Simulation summary

[r2SCAN+rVV10] BaAl₄O₇ (P-31c): mass per unit volume = 4.30 g cm⁻³, decomposition energy ΔE_d (compound minus competing phases) = 7 meV atom⁻¹, atomisation energy per atom = 6.46 eV per atom
[vdW-DF-cx] Nb₂S₂BrCl (P3m1): mass per unit volume = 5.14 g cm⁻³, decomposition energy ΔE_d (compound minus competing phases) = 42 meV atom⁻¹
[r2SCAN meta-GGA] PtGaSe (P2₁/c): mass per unit volume = 10.13 g cm⁻³, atomisation energy per atom = 4.32 eV per atom
[DFT-LDA] BaMgBi₂ (I4/mmm): mass per unit volume = 7.52 g cm⁻³, electronic density of states at the Fermi level N(E_F) = 0.21 per eV per atom
[r2SCAN+rVV10] indium monoiodide (Immm): mass per unit volume = 4.97 g cm⁻³, decomposition energy ΔE_d (compound minus competing phases) = 101 meV atom⁻¹, atomisation energy per atom = 2.47 eV per atom; vs observed: InI (Cmcm): cohesive energy 2.35 eV per atom; InI (orthorhombic, Cmcm): density 5.31 g/cm³ (298 K)
[r2SCAN meta-GGA] CsNbN₂ (I-42d): mass per unit volume = 4.97 g cm⁻³, atomisation energy per atom = 5.19 eV per atom
[r2SCAN+rVV10] PbGeF4 (P4/nmm): mass per unit volume = 6.84 g cm⁻³, decomposition energy ΔE_d (compound minus competing phases) = 69 meV atom⁻¹, atomisation energy per atom = 4.19 eV per atom
[r2SCAN meta-GGA] LiCaCu2Sb2 (P-3m1): mass per unit volume = 5.72 g cm⁻³, decomposition energy ΔE_d (compound minus competing phases) = 19 meV atom⁻¹, atomisation energy per atom = 3.31 eV per atom, electronic density of states at the Fermi level N(E_F) = 0.36 per eV per atom
[r2SCAN+rVV10] PtGeTe (Pca21): mass per unit volume = 10.61 g cm⁻³, decomposition energy ΔE_d (compound minus competing phases) = 9 meV atom⁻¹, atomisation energy per atom = 4.73 eV per atom
[r2SCAN meta-GGA] CeY₂O₄Cl₂ (I4/mmm): mass per unit volume = 5.31 g cm⁻³, decomposition energy ΔE_d (compound minus competing phases) = 18 meV atom⁻¹, atomisation energy per atom = 6.42 eV per atom
[r2SCAN+rVV10] chalcopyrite CuGaTe2 (I-42d): mass per unit volume = 5.98 g cm⁻³, decomposition energy ΔE_d (compound minus competing phases) = -34 meV atom⁻¹, atomisation energy per atom = 3.35 eV per atom; vs observed: density 5.87 g/cm³ (chalcopyrite), cohesive energy 3.239 eV per atom (heat of atomization)
[r2SCAN meta-GGA] VMnRu2 (Fm-3m): mass per unit volume = 9.53 g cm⁻³, atomisation energy per atom = 5.41 eV per atom, electronic density of states at the Fermi level N(E_F) = 0.616 per eV per atom
[r2SCAN meta-GGA] CsNi₃HgS₂ (R-3m): mass per unit volume = 5.70 g cm⁻³, atomisation energy per atom = 3.54 eV per atom, electronic density of states at the Fermi level N(E_F) = 0.427 per eV per atom
[r2SCAN meta-GGA] KZnVO₄ (I-4): mass per unit volume = 2.92 g cm⁻³, decomposition energy ΔE_d (compound minus competing phases) = 39 meV atom⁻¹, atomisation energy per atom = 4.89 eV per atom
[r2SCAN meta-GGA] danburite (CaSi₂B₂O₈): mass per unit volume = 2.99 g cm⁻³, decomposition energy ΔE_d (compound minus competing phases) = -13 meV atom⁻¹, atomisation energy per atom = 6.57 eV per atom; vs observed: density 3 g/cm³ (danburite, single crystal)
[r2SCAN+rVV10] K₂In₂Al₃F₁₃ (Cmmm): mass per unit volume = 3.76 g cm⁻³, atomisation energy per atom = 4.82 eV per atom